Calculated properties

HSE12 predicts that TlHfS2F [P2_1/m, No. 11] has a calculated min. direct gap of 2.511 eV.